Computed values

monoclinic In2Cu2Mg3 (space group P2/m); PBEsol; volume per atom 18.6 Å³/atom